Ag3O [P-31m, No. 162], r2SCAN lattice parameters and atomic positions
functional: LAK + Boltzmann transport with a constant mean free path
remark: the same calculation in r2SCAN missed its lab check; it has a gap, or nearly one, in some functional, so may be no metal; a component's sign depends on the scattering that is assumed
ordinary weak-field Hall coefficient at 295 K (negative if electron-like) (field along a): -56.3 ×10⁻¹⁰ m³/C
ordinary weak-field Hall coefficient at 295 K (negative if electron-like) (field along c): 12.7 ×10⁻¹⁰ m³/C
ordinary weak-field Hall coefficient at 295 K (negative if electron-like) (averaged over directions): -33.3 ×10⁻¹⁰ m³/C

SrAuCd [Pnma], r2SCAN structure, axes b < a < c
functional: LAK + Boltzmann transport with a constant mean free path
remark: the same calculation in r2SCAN missed its lab check
ordinary weak-field Hall coefficient at 295 K (negative if electron-like) (field along a): 3.85 ×10⁻¹⁰ m³/C
ordinary weak-field Hall coefficient at 295 K (negative if electron-like) (field along b): -4.37 ×10⁻¹⁰ m³/C
ordinary weak-field Hall coefficient at 295 K (negative if electron-like) (field along c): 3.48 ×10⁻¹⁰ m³/C
ordinary weak-field Hall coefficient at 295 K (negative if electron-like) (averaged over directions): 0.987 ×10⁻¹⁰ m³/C

alpha-lanthanum metal, r2SCAN lattice parameters and atomic positions
functional: r²SCAN + spin-orbit coupling + Boltzmann transport with a constant mean free path
remark: the same calculation in r2SCAN missed its lab check; the structure isn't fully relaxed; the lattice has imaginary phonons at 295 K in one or more functionals
ordinary weak-field Hall coefficient at 295 K (negative if electron-like) (field along a): -2.65 ×10⁻¹⁰ m³/C
ordinary weak-field Hall coefficient at 295 K (negative if electron-like) (field along c): -3.66 ×10⁻¹⁰ m³/C
ordinary weak-field Hall coefficient at 295 K (negative if electron-like) (averaged over directions): -2.99 ×10⁻¹⁰ m³/C

YRu2Si2 [I4/mmm, No. 139], r2SCAN lattice parameters and atomic positions
functional: PBEsol + Boltzmann transport with a constant mean free path
remark: the same calculation in r2SCAN missed its lab check
ordinary weak-field Hall coefficient at 295 K (negative if electron-like) (field along a): 1.39 ×10⁻¹⁰ m³/C
ordinary weak-field Hall coefficient at 295 K (negative if electron-like) (field along c): 1.37 ×10⁻¹⁰ m³/C
ordinary weak-field Hall coefficient at 295 K (negative if electron-like) (averaged over directions): 1.39 ×10⁻¹⁰ m³/C

C15 LaPt2, r2SCAN lattice parameters and atomic positions
functional: HSE06 + Boltzmann transport with a constant mean free path
remark: the same calculation in r2SCAN missed its lab check
ordinary weak-field Hall coefficient at 295 K (negative if electron-like): 20.6 ×10⁻¹⁰ m³/C

LuPb3 [Pm-3m, No. 221], r2SCAN lattice parameters and atomic positions
functional: PBEsol + Boltzmann transport with a constant relaxation time
remark: the same calculation in r2SCAN missed its lab check on Hall coefficients for a constant mean free path
ordinary weak-field Hall coefficient at 295 K (negative if electron-like): 1.27 ×10⁻¹⁰ m³/C

LiPtAl2 [Fm-3m, No. 225]
functional: r²SCAN + Boltzmann transport with electron-phonon scattering
remark: this method missed its lab check on Hall coefficients for a constant mean free path
ordinary weak-field Hall coefficient at 295 K (negative if electron-like): 1.90 ×10⁻¹⁰ m³/C
phonon-limited Hall mobility at 295 K: 30 cm²/(V s)

D024 ZrPd3 [P63/mmc, No. 194], r2SCAN lattice parameters and atomic positions
functional: PBEsol + Boltzmann transport with a constant relaxation time
remark: the same calculation in r2SCAN missed its lab check on Hall coefficients for a constant mean free path; a component's sign depends on the scattering that is assumed
ordinary weak-field Hall coefficient at 295 K (negative if electron-like) (field along a): 13.6 ×10⁻¹⁰ m³/C
ordinary weak-field Hall coefficient at 295 K (negative if electron-like) (field along c): 31.0 ×10⁻¹⁰ m³/C
ordinary weak-field Hall coefficient at 295 K (negative if electron-like) (averaged over directions): 19.4 ×10⁻¹⁰ m³/C

Lu5Pt3 [P63/mcm], r2SCAN structure
functional: r²SCAN + Boltzmann transport with a constant mean free path
remark: this method missed its lab check; a component's sign depends on the scattering that is assumed; the bands' parts of the mean Hall coefficient nearly cancel, so unequal scattering could change even its sign
ordinary weak-field Hall coefficient at 295 K (negative if electron-like) (field along a): 1.02 ×10⁻¹⁰ m³/C
ordinary weak-field Hall coefficient at 295 K (negative if electron-like) (field along c): -1.10 ×10⁻¹⁰ m³/C
ordinary weak-field Hall coefficient at 295 K (negative if electron-like) (averaged over directions): 0.313 ×10⁻¹⁰ m³/C

MoGe2 [Pnma], r2SCAN structure, axes b < a < c
functional: LAK + Boltzmann transport with a constant mean free path
remark: the same calculation in r2SCAN missed its lab check; a component's sign depends on the scattering that is assumed
ordinary weak-field Hall coefficient at 295 K (negative if electron-like) (field along a): 55.7 ×10⁻¹⁰ m³/C
ordinary weak-field Hall coefficient at 295 K (negative if electron-like) (field along b): -58.8 ×10⁻¹⁰ m³/C
ordinary weak-field Hall coefficient at 295 K (negative if electron-like) (field along c): -28.7 ×10⁻¹⁰ m³/C
ordinary weak-field Hall coefficient at 295 K (negative if electron-like) (averaged over directions): -10.6 ×10⁻¹⁰ m³/C

face-centered cubic elemental thallium, r2SCAN lattice parameters and atomic positions
functional: PBEsol + Boltzmann transport with a constant relaxation time
remark: the same calculation in r2SCAN missed its lab check on Hall coefficients for a constant mean free path; the lattice has imaginary phonons at 295 K in one or more functionals
ordinary weak-field Hall coefficient at 295 K (negative if electron-like): 0.098 ×10⁻¹⁰ m³/C

LiNi2P2 [I4/mmm, No. 139], r2SCAN lattice parameters and atomic positions
functional: PBEsol + Boltzmann transport with a constant relaxation time
remark: the same calculation in r2SCAN missed its lab check on Hall coefficients for a constant mean free path; a component's sign depends on the scattering that is assumed
ordinary weak-field Hall coefficient at 295 K (negative if electron-like) (field along a): -1.39 ×10⁻¹⁰ m³/C
ordinary weak-field Hall coefficient at 295 K (negative if electron-like) (field along c): 0.046 ×10⁻¹⁰ m³/C
ordinary weak-field Hall coefficient at 295 K (negative if electron-like) (averaged over directions): -0.914 ×10⁻¹⁰ m³/C